Within DFT (r2SCAN), a H interstitial next to a substitutional Se dopant in c-Si (charge +1, C3v symmetry, local vibrational mode: the highest of 2, mainly a stretch of Si-H) is found to have a harmonic wavenumber of 1966 cm-1, a harmonic wavenumber (64-site cell, one k-point) of 1944 cm-1, a harmonic wavenumber (D in place of the defect's H) of 1411 cm-1 and a harmonic wavenumber (³⁰Si in place of ²⁸Si at a Si 1.51 Å from the defect's H) of 1964 cm-1.